First-principles data

According to r2SCAN+SOC, γ-AlTi in P4/mmm has a DOS within ~0.2 eV of E_F of 0.792 states/eV per atom, an average electron speed at the Fermi level of 4.107 10⁵ m/s, a Drude plasma energy ħω_p averaged over directions of 4.983 eV, a Drude plasma frequency for light polarized in the basal plane of 5.182 eV, a c-axis Drude plasma frequency of 4.561 eV and an orientationally averaged ρλ figure of merit of 9.186 10⁻¹⁶ Ω m².

According to HSEsol, CuZrGeSi in P4/nmm has a DOS within ~0.2 eV of E_F of 0.316 states/eV per atom.

According to DFT (PBEsol), Cu2PdCoN in P4/mmm has a DOS within ~0.2 eV of E_F of 0.696 states/eV per atom, a spin polarization ratio near the Fermi energy of -60.01 %, a VRH shear modulus G of 76.24 GPa, a polycrystalline Young's modulus (Hill) of 203.6 GPa, a C11 of 315.9 GPa and a C12 of 124.3 GPa.

At the N12-SX level, TaSc3O in Pm-3m shows a DOS within ~0.2 eV of E_F of 0.974 states/eV per atom.

According to DFT (r2SCAN), GaHf2Sb3 in P-4m2 (cell parameters taken from Hf2SnSb3) has a DOS within ~0.2 eV of E_F of 0.422 states/eV per atom, a Drude plasma energy ħω_p averaged over directions of 3.689 eV, a Drude plasma frequency for light polarized in the basal plane of 4.225 eV, an orientationally averaged ρλ figure of merit of 21.67 10⁻¹⁶ Ω m² and a (ρλ)_ab of 16.61 10⁻¹⁶ Ω m².

According to DFT (r2SCAN), MgHfAg4 in Cmmm (at 1.5 GPa) has a DOS within ~0.2 eV of E_F of 0.380 states/eV per atom.

At the r2SCAN+rVV10 level, Ni3Cu2 in R-3m (at 8 GPa) shows a DOS within ~0.2 eV of E_F of 0.936 states/eV per atom, a spin polarization ratio near the Fermi energy of -62.91 % and a largest atomic spin magnetic moment of 0.633 μ_B.

At the rMS-RPBEl level, RuCoNiAl3 in P4mm (+2% biaxial strain in the (110) plane) shows a DOS within ~0.2 eV of E_F of 0.360 states/eV per atom, a total energy per atom referenced to zero strain of 11.53 meV per atom and an average in-plane normal stress (+ tensile, − compressive) of 7.298 GPa.

According to r2SCAN-L, MgYSn2 in P4/mmm has a DOS within ~0.2 eV of E_F of 0.464 states/eV per atom and an average electron speed at the Fermi level of 6.988 10⁵ m/s.

At the hybrid DFT (HSE06) level, SnCo3CaGe in P-6m2 (cell parameters taken from CaRh3SnGe) shows a DOS within ~0.2 eV of E_F of 0.452 states/eV per atom and a largest atomic spin magnetic moment of 2.003 μ_B.

At the MS-PBEl level, Au2Nb in P6/mmm (pressure: 12 GPa) shows a DOS within ~0.2 eV of E_F of 0.283 states/eV per atom and an average electron speed at the Fermi level of 7.078 10⁵ m/s.

At the DFT (r2SCAN) level, Sn2Ag2CaBa in Imm2 shows a DOS within ~0.2 eV of E_F of 0.270 states/eV per atom.

According to PBEsol+SOC, ZnRhTi in P-3m1 has a DOS within ~0.2 eV of E_F of 0.571 states/eV per atom.

According to DFT-LDA, Rh3IrYCa in R3m has a DOS within ~0.2 eV of E_F of 0.861 states/eV per atom.

According to DFT (r2SCAN), LaAuSi in Pmma has a DOS within ~0.2 eV of E_F of 0.595 states/eV per atom, a Drude plasma energy ħω_p averaged over directions of 3.867 eV and an orientationally averaged ρλ figure of merit of 16.96 10⁻¹⁶ Ω m².

According to DFT (PBEsol), La3Ge in I4/mmm (cell parameters taken from La3Sn) has a DOS within ~0.2 eV of E_F of 1.275 states/eV per atom, an average electron speed at the Fermi level of 3.742 10⁵ m/s, a Drude plasma energy ħω_p averaged over directions of 4.513 eV, a Drude plasma frequency for light polarized in the basal plane of 4.653 eV, an orientationally averaged ρλ figure of merit of 11.03 10⁻¹⁶ Ω m² and a (ρλ)_ab of 10.20 10⁻¹⁶ Ω m².